Simulation summary

* α-quartz silicon dioxide in P3_221, Cd replacing Si (Cd_Si), M_tot = 4 μ_B at q = +2, M_tot = 3 μ_B at q = +1, metastable state at q = +1: HSE (remark: the same atoms are lower as another defect; the spin is unsure; from an extrapolated curve; such values missed their lab check) relaxation energy (charge +2, from the geometry of charge +1) 1.07 eV, Huang Rhys factor (charge +2, from the geometry of charge +1) 37
* cubic CTa in Fm-3m, manganese on the carbon site, chemical potentials bounded by the elemental phases or spontaneous vacancy formation, competing compounds not considered: PBEsol on r2SCAN geometries (remark: not checked against measurements) solution energy (Ta-rich, Mn from bulk Mn) 4.43 eV, solution energy (C-rich, Mn from bulk Mn) 4.86 eV
* gas-phase dissociative ionization e⁻ + BCl(NMe2) → B(NMe2) + Cl⁺ + 2 e⁻: ωB97M-V//ωB97X-D3(BJ) (remark: not checked against measurements) thermochemical threshold energy at 0 K 16.63 eV
* SiH3N(CH3)2 adsorbed on Si/Ti-terminated C54-TiSi2(131) (axes a < b < c): detailed balance with unit sticking on rev-vdW-DF2 (remark: this method missed its lab check on binding energies; some starts fell apart, so it may be short-lived) log10 of the desorption rate constant in s⁻¹ (200 °C) -0.9, log10 of the desorption rate constant in s⁻¹ (300 °C) 2.4, log10 of the desorption rate constant in s⁻¹ (400 °C) 4.7
* gaseous Zn(allyl)Me: PBE0-D3(BJ) shortest Zn-C distance (centre to ligand) 1.926 Å, longest Zn-C distance (centre to ligand) 3.700 Å, intrinsic atomic orbital charge on the central Zn 1.18 e, Bader charge on the central Zn 0.82 e
* V_O+2H complex in a-InGaZnO (In:Ga:Zn = 1:1:4): r²SCAN (remark: a learned potential made the glass; not checked against measurements) standard deviation over sites of the reaction energy per H of filling the vacancy from H2 gas (charge 0 when empty and 0 when filled, Fermi level at the conduction band minimum) 0.18 eV, standard deviation over sites of the reaction energy per H of filling the vacancy from H2 gas (charge +2 when empty and 0 when filled, Fermi level at the conduction band minimum) 0.19 eV
* F interstitial in amorphous Ga-Zn-O (Ga:Zn = 1:2), charge state -1, F⁻ ion bound to Zn (2.03 Å) and Zn (2.16 Å): r²SCAN (remark: a learned potential made the glass) highest harmonic wavenumber of the defect's atoms, with the host held 335 cm-1, Bader charge of that F -0.81 e
* alpha-Al2O3 in R-3c: rev-vdW-DF2 highest phonon frequency, without LO-TO splitting 815 cm-1, zero-point energy 0.090 eV/atom, vibrational entropy at 298 K per mole of formula units 54.1 J/(mol K)
* the gas-phase dissociation InH3(C2H4) → InH2(C2H4) + H: r2SCAN-D4//ωB97X-D3(BJ) (remark: not checked against measurements) bond dissociation energy at 0 K 2.80 eV
* gaseous triisobutylaluminium (Al(iBu)3), C atom (bonded to 3 H and C; one of 6 alike), isolated molecule: r2SCAN ΔSCF on r2SCAN+rVV10 geometries (remark: its lab check passed, but lacked some of these elements) core-level C 1s binding energy (from the vacuum level, calibrated to one measured line) 290.12 eV, core-level C 1s binding-energy shift (relative to C bonded to 4 H in gaseous CH4) -0.73 eV, initial-state part of the C 1s shift (relative to C bonded to 4 H in gaseous CH4) 0.08 eV, final-state (screening) part of the C 1s shift (relative to C bonded to 4 H in gaseous CH4) -0.81 eV
* clean Ge(001)-(2×1) apart from the reaction site, reaction SiH2* → SiH* + H* (decomposition of an adsorbed fragment; the group's H moves to a surface Ge atom that is two bonds from its site) bridging the two atoms of one dimer (Ge and Sn), periodic surface cell, 2.56 nm²: r2SCAN+rVV10 (remark: this method missed its lab check on barriers; the surface rearranged as it relaxed) activation barrier (from the start of the path) 1.21 eV, reverse barrier 0.75 eV, overall barrier (largest rise from any state to a later one) 1.21 eV
* gaseous APTES, name: (3-aminopropyl)triethoxysilane: binary-encounter-Bethe (BEB) theory on Hartree-Fock orbitals with an ωB97M-V threshold (remark: not checked against measurements) total electron-impact ionization cross section at 70 eV 32.1 Å², total electron-impact ionization cross section at 100 eV 31.9 Å², total electron-impact ionization cross section at 200 eV 26.0 Å², total electron-impact ionization cross section at 500 eV 15.5 Å², total electron-impact ionization cross section at 1000 eV 9.46 Å²
* ferroelectric orthorhombic hafnia, H interstitial (H_i): r²SCAN Bader charge of the H atom (defect charge +1) 0.58 e, Bader charge of the H atom (defect charge -1) -0.54 e
* bulk CaF2 in Fm-3m, etch reaction CaF2(s) + HCl(g) → CaFCl(g) + HF(g): RPBE//r2SCAN+rVV10 (remark: only r2SCAN+rVV10 has a lab check's verdict) overall reaction energy per atom removed 2.99 eV
* clean W(110), reaction [C2H5O]* + Ru(EtCp)2 → EtCp* + [C2H5O]Ru(EtCp) (Ru(EtCp)2 = bis(ethylcyclopentadienyl)ruthenium) at a full inhibitor layer of ethanol (bound by EtOH → C2H5O* + ½ H2; 6.7 per nm²), less one molecule per cell,, 10 Pa gas pressure, 1.48 nm² cell: transition-state theory on rev-vdW-DF2//r2SCAN+rVV10 (remark: not checked against measurements; an inhibitor lifts off the surface, over an unknown barrier; from a constrained structure, not a true saddle; includes a rearrangement of the surface; the reference layer relaxed to a lower form; the top may be a constrained point on the way into the layer; with estimated vibrations) log10 of the rate constant of the reaction from the adsorbed state in s⁻¹ (250 °C) -15.3
* silicon carbide (SiC) in P6_3mc, 1/3[1-100](0001) slip, 6H crystal, shear across the narrowly spaced glide-set layers, 3% shortening along the plane normal, stress kept at that value and its work included in the energy: r²SCAN slip vector length 1.777 Å
* clean β-Ga2O3(010), ligand transfer O* + SF4 → O-SF3* + F*, which hands F to a top Ga atom (originally bonded to 3 O), 1.37 nm^2 surface supercell: rev-vdW-DF2//r2SCAN+rVV10 (remark: not checked against measurements; the surface is metastable, as it has a lower form) reaction energy (from the separated reactants to the product) -1.94 eV
* gaseous SF, name: sulfur monofluoride: ωB97X-D3(BJ) zero-point energy 0.054 eV, harmonic wavenumber 870 cm-1
* zircon-type hafnium orthosilicate, missing Si atom (v_Si), spin state with total moment 3 μB for defect charge +1 and 2 μB for defect charge 0: HSE (remark: the same atoms are lower as another defect; the spin is unsure; the carrier changes its orbital on the way; a real capture probably passes through an excited state; such barriers missed their lab check, and real ones can be far lower) Marcus capture barrier (hole capture at charge 0) 0.01 eV
* single oxygen atom substituted into the palladium lattice 3.9 Å beneath the (100) face, O moves off-site on relaxation: RPBE on rescaled rev-vdW-DF2 geometries (remark: the same calculation in rev-vdW-DF2 missed its lab check on pure metals) substitution energy (O taken from gaseous H2O minus H2, Pd returned to solid Pd) 3.50 eV
* clean Ag(111), ordered monolayer of the thiol C6H5F9S (R-SH → RS* + ½ H2, R = 1H,1H,2H,2H-perfluorohexyl), 2.78 molecules/nm², 1 per cell: optB88-vdW on rev-vdW-DF2 geometries (remark: not checked against measurements; noisy by about 0.05 eV) work function of the uncoated surface 4.79 eV
* H-covered AlN(0001), reaction Mg(C5H5)2(g) + H* → MgC5H5* + C5H6(g) (exchange with a surface group; the molecule's C atom bonds to the surface group's H atom, and the rest of the molecule stays on the surface) at a surface Al atom, H on three top atoms in four, 1.00 nm² cell: HSE06-D3(BJ)//r2SCAN+rVV10 (remark: not checked against measurements) activation barrier (from an intermediate) 2.15 eV, transition-state energy (relative to the separated reactants) -0.65 eV
* S + Rb system (two neutral atoms in free space), lowest electronic state found, relative to the separated-atom limit: scalar-relativistic CCSD(T) (remark: not checked against measurements) interaction energy (0.5 Å apart) 1181.8 eV, interaction energy (0.6 Å apart) 666.5 eV, interaction energy (0.7 Å apart) 412.4 eV, interaction energy (0.8 Å apart) 272.3 eV, interaction energy (0.9 Å apart) 183.9 eV, interaction energy (1 Å apart) 123.9 eV
* otherwise clean Ge(001)-2x1 strained in plane by −1.5%, reaction BH2* → BH* + H* (decomposition of an adsorbed fragment; the group's H moves to a surface Ge atom that is three or more bonds from its site, and its B atom bonds to a surface Ge atom that is two bonds from its site) at the two atoms of one dimer (Ge-BH2 and Ge-H), periodic surface cell, 2.48 nm²: r2SCAN+rVV10 (remark: the surface rearranged as it relaxed) zero-point correction to the activation barrier -0.13 eV
* a-Al2O3 between two TaN(001) contacts (4.8 extra O/nm²), O atom (bonded to 3 Al at 1.81 to 1.82 Å; 3.7 Å into the amorphous Al2O3 from the electrode's outer plane) in a stack: LAK ΔSCF on r2SCAN geometries (remark: atoms' shifts narrowly missed their lab check; one small model of the interface; the stack has a lower, rebuilt form; the oxide's binding energies are probably too high) core-level O 1s binding energy (from the Fermi level, calibrated to one measured line) 532.57 eV
* bare Cu(111), O atom (in C3H9GeO3; bonded to C and Ge, and to Cu of the surface; one of 2 alike) of reacted Ge(OMe)4 (split into C3H9GeO3 (on Cu) and CH3O (on Cu)), coverage 1.14 per nm²: r2SCAN+rVV10 (remark: other products may be lower) bond length O-C 1.42 Å, bond length O-Ge 1.85 Å, bond length O-Cu (to the surface) 2.14 Å, height above the adsorbate-free surface's top heavy atom 2.2 Å
* Fe + Ta system (two neutral atoms in free space), lowest electronic state found, relative to the separated-atom limit: scalar-relativistic r2SCAN (remark: not checked against measurements; lacks spin-orbit coupling, which matters here) interaction energy (1.6 Å apart) -0.152 eV, interaction energy (1.8 Å apart) -2.427 eV
* ruthenium metal (Ru) in Fm-3m, Ti_Ru at the (111) intrinsic stacking fault: r2SCAN (VASP) Bader charge of Ti (on the site nearest the fault plane) 1.4 e, shortest Ti-Ru distance (on the site nearest the fault plane) 2.644 Å, displacement of Ti off its site (on the site nearest the fault plane) 0.01 Å, Bader charge of Ti (far from the fault) 1.4 e, shortest Ti-Ru distance (far from the fault) 2.704 Å, displacement of Ti off its site (far from the fault) 0.00 Å
* perovskite SrTiO3 with 4 Ba for Sr in 8 formula units, one quasi-random cell, (111) film at +2% biaxial strain, space group Cc, pseudocubic axes a ≤ b ≤ c: DFT-LDA (remark: the same calculation in PBEsol on the r2SCAN+rVV10 structure missed its lab check; for one orientation of the dopants) optical permittivity along a 6.05, optical permittivity along b 6.05, optical permittivity along c 5.96
* bare TiN(100), inhibitor layer of CF3COOH (bound by CF3COOH → C2O2F3* + ½ H2), 1.78 nm² cell: RPBE//r2SCAN+rVV10 (remark: r2SCAN+rVV10 missed its lab check on layers' densities and losses) reaction energy per added molecule (from 0 to 0.6 per nm²) -1.79 eV, reaction energy per added molecule (from 0.6 to 1.1 per nm²) -1.60 eV, reaction energy per added molecule (from 1.1 to 1.7 per nm²) -1.61 eV, reaction energy per added molecule (from 1.7 to 2.2 per nm²) -1.41 eV, reaction energy per added molecule (from 2.2 to 3.4 per nm²) -1.30 eV, reaction energy per added molecule (from 3.4 to 3.9 per nm²) -0.65 eV
* W(001)/o-Hf0.5Zr0.5O2/W(001) heterostructure with excess O at an areal density of 6.0 nm⁻², Zr atom (bonded to 7 O at 1.99 to 2.52 Å; 3.1 Å into the orthorhombic Hf0.5Zr0.5O2 from the electrode's outer plane that the polarization points towards) in a stack: PBEsol ΔSCF on r2SCAN geometries (remark: atoms' shifts narrowly missed their lab check; one small model of the interface; the stack has a lower, rebuilt form; a final state screened by an electron from the metal, up to 1 eV under the poorly screened one; the oxide's binding energies are probably too high) difference of the Zr 3d binding energy from that of gaseous ZrF4 (the solid's counted from the Fermi level, and the gas's from the vacuum level) -9.40 eV
* amorphous InGaZnO4, O atom (bonded to 1 In, 1 Ga and 2 Zn; 2.71 Å from the defect) at interstitial H (charge -1; as H on metal; nearest metals In at 1.7 Å, Ga at 2.4 Å, In at 2.6 Å, In at 3.1 Å and In at 3.2 Å): r²SCAN (remark: not checked against measurements; a learned potential made the glass; usually not the lowest form at this charge; without the cell's charged background, about 0.2 eV higher per unit of positive charge; with the core hole its sign may differ) initial-state O 1s binding-energy shift (relative to its element's mean in the defect-free film) -0.51 eV, initial-state O 1s binding-energy shift (relative to the same atom without the defect) -0.42 eV